Calculated properties

sX-LDA run on Ba2SrCaS4 [P2/m], +0.75% uniaxial strain along [100] finished: theoretical band gap E_g = 2.54 eV
HISS+SOC run on trigonal nickel diselenide (NiSe₂) [P-3m1, no. 164], biaxial ε_∥ = -1.2%, (0001) plane finished: theoretical band gap E_g = 0.00 eV
LDA run on trigonal Al₃AsP₂ [P3m1, no. 156] finished: theoretical band gap E_g = 1.32 eV
WC run on tetragonal Ru₃Sc₂Ta [P4/mmm, no. 123] finished: theoretical band gap E_g = 0.00 eV
PBEsol run on monoclinic La₁₀NP [P2/m, no. 10] finished: theoretical band gap E_g = 0.00 eV
HSE06 run on orthorhombic CdPbSe₂ [Pmc2₁, no. 26] finished: theoretical band gap E_g = 1.92 eV
HSE06 run on CaZnO2 [P4/mmm] (remark: doubtful) finished: theoretical band gap E_g = 0.92 eV
SCAN0 run on monoclinic FO₃SeY [P2₁/m, no. 11], [100] axis strained uniaxially by -1.5% finished: theoretical band gap E_g = 6.45 eV
LDA run on rhombohedral InS₆Sb₂Sc [R3m, no. 160], biaxial ε_∥ = -1.5%, (0001) plane finished: theoretical band gap E_g = 0.50 eV
AM05+U run on triclinic As₃P₅Tc₂ [P1, no. 1] finished: theoretical band gap E_g = 0.15 eV
HSE06 run on rhombohedral Ge₄SSe₄Sn [R3m, no. 160], [1-100] axis strained uniaxially by +2.25% finished: theoretical band gap E_g = 0.50 eV
HSE06 run on ScGaSb2Te6 [R3m] finished: theoretical band gap E_g = 0.00 eV
GW (G0W0@HSE06) run on RbInAsH [P3m1] finished: theoretical band gap E_g = 1.79 eV
DD-r2SCANH run on Li2BaSe2 [I4/mmm], on the lattice of Li2BaTe2 finished: theoretical band gap E_g = 3.39 eV
PBEsol run on trigonal Ga₂N₆ScY₃ [P3m1, no. 156], at the lattice parameters of ScIn₃Ga₂N₆ finished: theoretical band gap E_g = 1.30 eV
evGW0@r2SCAN run on fluorite-type strontium dichloride finished: theoretical band gap E_g = 8.21 eV; vs experimental value: band gap = 7.5 eV